Computed values

Task: estimate the r²SCAN with spin-orbit coupling result for Bi28Mo2O47 in P1.
Answer: valence-band-edge spin splitting calculated with r²SCAN 0.000 meV, r²SCAN linear spin-splitting constant α_VBM 0.02 eV Å, Rashba-like share of the spin pattern at the top of the valence band (r2SCAN meta-GGA) 0.00 %, conduction-band-edge spin splitting calculated with r²SCAN 32 meV and coefficient of the k-linear term in the conduction-band-edge spin splitting calculated with r2SCAN 0.27 eV Å

Task: estimate the r²SCAN with spin-orbit coupling result for As7BiGa8 in F-43m.
Answer: valence-band-edge spin splitting calculated with r²SCAN 0.000 meV, conduction-band-edge spin splitting calculated with r²SCAN 0.000 meV, coefficient of the k-linear term in the conduction-band-edge spin splitting calculated with r2SCAN 0.00 eV Å, r2SCAN Rashba fraction of the CBM spin texture 0.00 % and r2SCAN VBM valley splitting 0.000 meV

Task: estimate the r²SCAN with spin-orbit coupling result for SrCu2O2 in I41/amd.
Answer: valence-band-edge spin splitting calculated with r²SCAN 0.000 meV, r²SCAN linear spin-splitting constant α_VBM 0.00 eV Å, Rashba-like share of the spin pattern at the top of the valence band (r2SCAN meta-GGA) 0.00 %, conduction-band-edge spin splitting calculated with r²SCAN 0.000 meV and coefficient of the k-linear term in the conduction-band-edge spin splitting calculated with r2SCAN 0.00 eV Å

Q: What does r²SCAN with spin-orbit coupling give for Cd2MgTe3 in Cc?
A: The valence-band-edge spin splitting calculated with r²SCAN is 0.000 meV, the r²SCAN linear spin-splitting constant α_VBM is 0.05 eV Å, the Rashba-like share of the spin pattern at the top of the valence band (r2SCAN meta-GGA) is 60 %, the fraction of the valence-band-edge spin texture along a single axis (r2SCAN) is 93 % and the overall single-axis fraction of the VBM spin texture (r2SCAN) is 64 %.

Task: estimate the r²SCAN with spin-orbit coupling result for MgTe3Zn2 in Cc.
Answer: valence-band-edge spin splitting calculated with r²SCAN 0.000 meV, r²SCAN linear spin-splitting constant α_VBM 0.01 eV Å, Rashba-like share of the spin pattern at the top of the valence band (r2SCAN meta-GGA) 0.00 %, conduction-band-edge spin splitting calculated with r²SCAN 0.000 meV and coefficient of the k-linear term in the conduction-band-edge spin splitting calculated with r2SCAN 0.02 eV Å

Q: What does r²SCAN with spin-orbit coupling give for LN-type O3SnZn?
A: The valence-band-edge spin splitting calculated with r²SCAN is 0.000 meV, the r²SCAN linear spin-splitting constant α_VBM is 0.02 eV Å, the Rashba-like share of the spin pattern at the top of the valence band (r2SCAN meta-GGA) is 0.00 %, the conduction-band-edge spin splitting calculated with r²SCAN is 0.000 meV and the coefficient of the k-linear term in the conduction-band-edge spin splitting calculated with r2SCAN is 0.00 eV Å.

Task: estimate the r²SCAN with spin-orbit coupling result for Ba24MoO72Te15 in P3m1.
Answer: valence-band-edge spin splitting calculated with r²SCAN 0.000 meV, r²SCAN linear spin-splitting constant α_VBM 0.00 eV Å, Rashba-like share of the spin pattern at the top of the valence band (r2SCAN meta-GGA) 0.00 %, conduction-band-edge spin splitting calculated with r²SCAN 0.000 meV and coefficient of the k-linear term in the conduction-band-edge spin splitting calculated with r2SCAN 0.00 eV Å

Task: estimate the r²SCAN with spin-orbit coupling result for AgO6TaW in R3.
Answer: valence-band-edge spin splitting calculated with r²SCAN 29 meV, conduction-band Δ_SO (r2SCAN+SOC) 0.478 eV, conduction-band-edge spin splitting calculated with r²SCAN 17 meV, coefficient of the k-linear term in the conduction-band-edge spin splitting calculated with r2SCAN 0.30 eV Å and r2SCAN Rashba fraction of the CBM spin texture 0.00 %

Task: estimate the r²SCAN with spin-orbit coupling result for perovskite LaN3W.
Answer: valence-band-edge spin splitting calculated with r²SCAN 0.000 meV, r²SCAN linear spin-splitting constant α_VBM 0.05 eV Å, Rashba-like share of the spin pattern at the top of the valence band (r2SCAN meta-GGA) 0.00 %, conduction-band-edge spin splitting calculated with r²SCAN 214 meV and r2SCAN VBM valley splitting 0.000 meV

Task: estimate the r²SCAN with spin-orbit coupling result for ordered ZnTe0.25Se0.75 in R3m.
Answer: valence-band-edge spin splitting calculated with r²SCAN 0.000 meV, r²SCAN linear spin-splitting constant α_VBM 0.00 eV Å, Rashba-like share of the spin pattern at the top of the valence band (r2SCAN meta-GGA) 0.00 %, conduction-band-edge spin splitting calculated with r²SCAN 0.000 meV and coefficient of the k-linear term in the conduction-band-edge spin splitting calculated with r2SCAN 0.08 eV Å

Q: What does r²SCAN with spin-orbit coupling give for Br2CdCsNO3 in P63/mmc?
A: The valence-band-edge spin splitting calculated with r²SCAN is 0.000 meV, the r²SCAN linear spin-splitting constant α_VBM is 0.00 eV Å, the Rashba-like share of the spin pattern at the top of the valence band (r2SCAN meta-GGA) is 0.00 %, the conduction-band-edge spin splitting calculated with r²SCAN is 0.000 meV and the coefficient of the k-linear term in the conduction-band-edge spin splitting calculated with r2SCAN is 0.00 eV Å.